At the r²SCAN level, the S1 Se2 Te2 Zn5 (010) surface (Cm) (4.1 Å thick) shows an E$_{vac}$ − E$_{VBM}$ of 5.91 eV.